LAK on r²SCAN geometries run on substitutionally Ce-doped Zn2SnO4 (P4122) (6.25% of Zn sites, 1.5×10²¹ cm⁻³), ordered neutral dopants, site CN = 4 (O neighbors), undoped-host lattice (r2SCAN), site sym. 2, w/o SOC (remark: not checked against measurements) finished: mean energy of the third-lowest majority-spin Ce f level in the conduction band (above the valence band edge) = 5.27 eV, bottom of the third-lowest majority-spin Ce f level in the conduction band (above the valence band edge) = 4.85 eV, top of the third-lowest majority-spin Ce f level in the conduction band (above the valence band edge) = 5.49 eV, filling of the third-lowest majority-spin Ce f level in the conduction band = 0.0 %, share on Ce of the third-lowest majority-spin Ce f level in the conduction band = 81 %